DFT-PBEsol predicts that Al2PAs (space group R3m, No. 160) has a frequency of the lowest Γ-point optical mode (negative values denote imaginary frequencies) of 85.20 cm-1 and a one-third of the trace of the high-frequency dielectric tensor of 8.897.
PET-OMat-S (machine-learned potential) gives an atomically thin sheet of Sc2SeTe2 a frequency of the lowest Γ-point optical mode (negative values denote imaginary frequencies) of 45.11 cm-1.
PET-MAD-S 1.6 (machine-learned potential) predicts that Mo5Ta3 (space group Pmmm, No. 47) has a frequency of the lowest Γ-point optical mode (negative values denote imaginary frequencies) of 83.00 cm-1.
DFT-PBE gives Sr2TiSnO6 (space group I4/m) a frequency of the lowest Γ-point optical mode (negative values denote imaginary frequencies) of -47.10 cm-1, a one-third of the trace of the high-frequency dielectric tensor of 5.000, a long-wavelength index of refraction (isotropic average) of 2.236 and a birefringence Δn (ne − no) of 0.018.
SevenNet-0 (machine-learned potential) gives Pb2Cs2Br3I3 (space group Pmmm, No. 47) a frequency of the lowest Γ-point optical mode (negative values denote imaginary frequencies) of -27.64 cm-1.
MACE-MPA-0 (machine-learned potential) gives Ba3GeSe4 (space group Pm-3m, No. 221) a frequency of the lowest Γ-point optical mode (negative values denote imaginary frequencies) of -163.2 cm-1.
GFN1-xTB (tight binding) gives h-BN (space group P63/mmc) (at 2 GPa) a frequency of the lowest Γ-point optical mode (negative values denote imaginary frequencies) of 35.43 cm-1.
DFT-PBE gives an atomically thin sheet of GaTlSSe a frequency of the lowest Γ-point optical mode (negative values denote imaginary frequencies) of 38.87 cm-1.
Stillinger-Weber (force field) predicts that Cd5Se2Te3 (space group I-4m2, No. 119) has a frequency of the lowest Γ-point optical mode (negative values denote imaginary frequencies) of 43.63 cm-1.
DFT-PBEsol predicts that B20 CoSi (space group P213, No. 198) has a frequency of the lowest Γ-point optical mode (negative values denote imaginary frequencies) of 202.9 cm-1.
MACE-MPA-0 (machine-learned potential) gives Cs2TaNbO6 (space group Pmm2) a frequency of the lowest Γ-point optical mode (negative values denote imaginary frequencies) of 49.04 cm-1.
DFT-PBEsol gives HgCdSe2 (space group P-4m2, No. 115) (on the lattice of CdHgS2) a frequency of the lowest Γ-point optical mode (negative values denote imaginary frequencies) of -32.65 cm-1.
DFT-PBEsol predicts that half-Heusler NiTiSi has a frequency of the lowest Γ-point optical mode (negative values denote imaginary frequencies) of 306.4 cm-1 and a birefringence Δn (ne − no) of 0.000.
rev-vdW-DF2 predicts that InLiTe2 (space group R3m, No. 160) has a frequency of the lowest Γ-point optical mode (negative values denote imaginary frequencies) of 27.24 cm-1.
PET-OMat-S (machine-learned potential) predicts that Zn3Al5Au4 (space group P-42m, No. 111) has a frequency of the lowest Γ-point optical mode (negative values denote imaginary frequencies) of 58.81 cm-1.
DFT-PBE predicts that Al2CuNi (space group P4/mmm, No. 123) (-2% biaxial strain in the (001) plane) has a frequency of the lowest Γ-point optical mode (negative values denote imaginary frequencies) of 145.2 cm-1.